{"formula": "CoPd4Ni3", "sg": "P3m1", "xc": "DFT-HSE06", "density of states N(E) averaged over approximately E_F ± 0.2 eV [states/eV per atom]": 0.525, "spin polarisation near the Fermi level [%]": -58.75, "largest on-site spin moment [Bohr magnetons]": 2.157}
{"formula": "Sr3Al2Ge2", "sg": "Immm", "case": "(010) surface, 7.2 Å film", "xc": "HISS", "density of states N(E) averaged over approximately E_F ± 0.2 eV [states/eV per atom]": 0.457}
{"formula": "BaAu(1 0 0) surface", "sg": "#62", "case": "12.4 Å thick film", "xc": "DFT-HSE06", "density of states N(E) averaged over approximately E_F ± 0.2 eV [states/eV per atom]": 0.662}
{"formula": "RuRh2Pd(1 1 0) surface", "sg": "#123", "case": "3.8 Å thick film", "xc": "DFT-r2SCAN", "density of states N(E) averaged over approximately E_F ± 0.2 eV [states/eV per atom]": 1.977}
{"formula": "W4Pt5Cu(1 0 1) surface", "sg": "#123", "case": "10.8 Å thick film", "xc": "r2SCAN+SOC", "density of states N(E) averaged over approximately E_F ± 0.2 eV [states/eV per atom]": 0.670}
{"formula": "HfGaAl(0 0 1) surface", "sg": "#129", "case": "7.0 Å thick film", "xc": "DFT-PBEsol", "density of states N(E) averaged over approximately E_F ± 0.2 eV [states/eV per atom]": 0.878}
{"formula": "DyAu2Al2", "sg": "#129", "xc": "PBEsol+U", "density of states N(E) averaged over approximately E_F ± 0.2 eV [states/eV per atom]": 1.239, "spin polarisation near the Fermi level [%]": -67.01, "largest on-site spin moment [Bohr magnetons]": 4.362}
{"formula": "Hf6Si2P(10-10) surface", "sg": "#189", "case": "6.2 Å thick film", "xc": "DFT-HSE06", "density of states N(E) averaged over approximately E_F ± 0.2 eV [states/eV per atom]": 0.815}
{"formula": "Mn2CoNi(1 0 0) surface", "sg": "#119", "case": "5.2 Å thick film", "xc": "DFT-PBEsol", "remark": "doubtful", "density of states N(E) averaged over approximately E_F ± 0.2 eV [states/eV per atom]": 0.973, "spin polarisation near the Fermi level [%]": 8.70, "largest on-site spin moment [Bohr magnetons]": 3.316}
{"formula": "HfPdCuSi2(1 0 0) surface", "sg": "#119", "case": "3.8 Å thick film", "xc": "DFT-r2SCAN", "density of states N(E) averaged over approximately E_F ± 0.2 eV [states/eV per atom]": 0.497}
{"formula": "TaNb2As(1 0 0) surface", "sg": "#82", "case": "10.3 Å thick film", "xc": "DFT-HSE06", "density of states N(E) averaged over approximately E_F ± 0.2 eV [states/eV per atom]": 0.519}
{"formula": "YFeGe2(11-20) surface", "sg": "#166", "case": "8.0 Å thick film", "xc": "DFT-PBEsol", "remark": "not the ground state; doubtful", "density of states N(E) averaged over approximately E_F ± 0.2 eV [states/eV per atom]": 0.907, "spin polarisation near the Fermi level [%]": 1.90, "largest on-site spin moment [Bohr magnetons]": 2.233}